First-principles data

[RPBE//rev-vdW-DF2] Al(N(CH3)2)(CH3)2* → Al(CH3)2* + N(CH3)2* on the Al-terminated D0_23-ZrAl3(110) surface (remark: this method puts whole depositions too far uphill): energy change of the surface reaction, each species adsorbed on its own = -0.21 eV
[HSE06-D3(BJ)//r2SCAN+rVV10] adsorbate-free In0.5Ga0.5As(110), etch step Cl2(g) → Cl (on 1 As) + Cl (on 1 Ga) (Cl2 breaking its Cl-Cl bond), 1.46 nm² cell (remark: not checked against measurements; the alloy is an ordered stand-in): product energy relative to the separated reactants = -2.89 eV